Simulation summary

compound	case	theory	remark	log10 of the Ru(0001)/Al2O3 uptake rate ratio at 150 °C	log10 of the Ru(0001)/Al2O3 uptake rate ratio at 250 °C	log10 of the Ru(0001)/Al2O3 uptake rate ratio at 350 °C
bare Ru(0001) versus amorphous Al2O3 with 7.2 OH per nm²	initial uptake of dicarbonyl(cyclopentadienyl)(ethyl)ruthenium with no inhibitor, precursor at 10 Pa	transition-state theory on r²SCAN+rVV10 (no better than guessing on published processes)	this method missed its lab check on sticking probabilities; first steps on ideal surfaces, not a film's selectivity; one patch of a glass that a learned potential made; the slab has a lower form; this approach missed its lab check on selectivity; uptake on Al2O3 may be too high; uptake on Ru(0001) may be too high	9.0	8.4	8.0